First-principles data

Crystal, Space group, Method, Result
Li2Cu2HfTe4, C2/m, r2SCAN+rVV10, electric field gradient (EFG) Vzz at lithium nuclei 0.08 ×10²¹ V/m²; quadrupole asymmetry parameter for lithium 0.19; magnitude of CQ(Li) 0.074 MHz; maximum lithium nuclear quadrupole resonance (NQR) frequency 0.037 MHz; electric field gradient (EFG) Vzz at copper nuclei 0.74 ×10²¹ V/m²; quadrupole asymmetry parameter for copper 0.92
monoclinic AlAg5, Cm, r2SCAN meta-GGA, electric field gradient (EFG) Vzz at aluminum nuclei -0.16 ×10²¹ V/m²; quadrupole asymmetry parameter for aluminum 0.04; magnitude of CQ(Al) 0.567 MHz; maximum aluminum nuclear quadrupole resonance (NQR) frequency 0.170 MHz